DFT results

compound; space group; system; method; result
wurtzite AlN; P63mc; Sc on Al's site next to interstitial N, charge 0, spin 1/2, about Cs symmetry, nucleus: N with 4 Al at 1.87 to 1.91 Å, 3.01 Å from the atom with the most spin, mean of 2 alike; hybrid DFT (HSE06); "a_iso(¹⁴N) 2.97 MHz; axial part b of the ¹⁴N hyperfine interaction (A∥ = a_iso + 2b) 0.72 MHz; ¹⁴N nuclear quadrupole coupling constant 0.26 MHz; η 0.64; atomic spin population (Voronoi partitioning) 0.012 electrons; site-projected net spin of s character (PAW sphere) 0.001 electrons"
h-BN; -; (B_N + Be_B) complex, at the measured lattice, charge 0, spin 1/2, about Cs symmetry, nucleus: N with 3 B at 1.44 to 1.45 Å, 3.33 Å from the atom with the most spin, mean of 2 alike; hybrid DFT (HSE06); "a_iso(¹⁴N) 2.41 MHz; axial part b of the ¹⁴N hyperfine interaction (A∥ = a_iso + 2b) 0.80 MHz; ¹⁴N nuclear quadrupole coupling constant -0.09 MHz; atomic spin population (Voronoi partitioning) 0.015 electrons; site-projected net spin of s character (PAW sphere) 0.001 electrons; p-orbital spin population in the atom's PAW sphere 0.009 electrons"